DFT results

Task: estimate the r²SCAN result for Sc$_4$Ga$_7$Si (Cm).
Answer: D(E) averaged from about 0.4 eV below to about 0.4 eV above E$_F$ 0.553 states/eV per atom, maximum zone-centre vibrational frequency of the computational cell 277.4 cm⁻¹ and mixing energy relative to ScSi$_2$ and ScGa$_2$ in the Cmcm structure 29.09 meV per atom

Q: What does LDA give for ordered Zr$_2$Sn$_{0.25}$Ge$_{0.75}$ (I4mm)?
A: The D(E) averaged from about 0.4 eV below to about 0.4 eV above E$_F$ is 0.757 states/eV per atom.

Q: What does HSE03 give for ScCo$_3$B$_2$ (P6/mmm) (remark: doubtful: it relaxed to a cell whose proportions differ from the given one's by over 8%)?
A: The D(E) averaged from about 0.4 eV below to about 0.4 eV above E$_F$ is 0.274 states/eV per atom.

Task: estimate the rSCAN result for Pt$_3$In (R$\bar{3}$m).
Answer: D(E) averaged from about 0.4 eV below to about 0.4 eV above E$_F$ 0.661 states/eV per atom

Q: What does r²SCAN+SOC give for 9R-BaRuO3 (R-3m) (+3.6% shear strain between [1-100] and [11-20])?
A: The D(E) averaged from about 0.4 eV below to about 0.4 eV above E$_F$ is 0.579 states/eV per atom.

Q: What does PBEsol give for Ba2NiSbO6 (Fm-3m) (remark: doubtful: the average over energy may be far from the value at the Fermi level itself, and can even change the other way)?
A: The D(E) averaged from about 0.4 eV below to about 0.4 eV above E$_F$ is 0.393 states/eV per atom.

Task: estimate the r²SCAN result for Cu$_5$Ag (P2/m).
Answer: D(E) averaged from about 0.4 eV below to about 0.4 eV above E$_F$ 0.294 states/eV per atom and maximum zone-centre vibrational frequency of the computational cell 245.6 cm⁻¹

Q: What does HSEsol give for CaMgNb2B8 (Immm)?
A: The D(E) averaged from about 0.4 eV below to about 0.4 eV above E$_F$ is 0.174 states/eV per atom.